First-principles data

r2SCAN gives TaMnPtRh (space group I-4m2, No. 119) a polycrystalline P-wave velocity of 4.739 km s⁻¹, a S-wave velocity of the polycrystalline material of 2.437 km s⁻¹ and an elastic Debye temperature θD of 328.8 K.
r2SCAN predicts that Ga2Sn4BiAs (space group Aem2, No. 39) has a polycrystalline P-wave velocity of 3.573 km s⁻¹, a S-wave velocity of the polycrystalline material of 1.969 km s⁻¹ and an elastic Debye temperature θD of 206.9 K.